Simulation summary

Cu2GeSeTe2 in Cmc2_1, point defect Ge_Se^0, 36-atom supercell, elemental reference states / DFT-r2SCAN / formation energy 0.86 eV
NbRuGe in P-6m2, neutral Ru-on-Ge antisite, 36-atom cell, from the pure elements / vdW-DF3-opt2 (remark: doubtful: it includes the strain energy of another functional's geometry) / formation energy 1.86 eV
CsCdZn3As3 in Pmm2, point defect V_Zn^0 (site 3 of 3), 32-atom supercell, elemental reference states / DFT (LDA) (remark: doubtful: it includes the strain energy of another functional's geometry) / formation energy 1.10 eV
LiSc2NbO6 in R3, point defect V_Nb^0, 40-atom supercell, elemental reference states / DFT (LDA) (remark: doubtful: it includes the strain energy of another functional's geometry) / formation energy 17.98 eV